orthorhombic Ba₃In₁₁ [Immm] | r²SCAN | states at the Fermi level 0.41 per eV per atom
orthorhombic NbMnB [Pmma] | r²SCAN | states at the Fermi level 0.53 per eV per atom
La3YCu4 [P4/mmm] | r²SCAN | states at the Fermi level 0.69 per eV per atom
monoclinic Y₂ScSb₃ [C2/m] | r2SCAN+rVV10 | states at the Fermi level 0.12 per eV per atom